[HSE] LaCoIn2Bi (space group P4/mmm): calculated band gap = 0.00 eV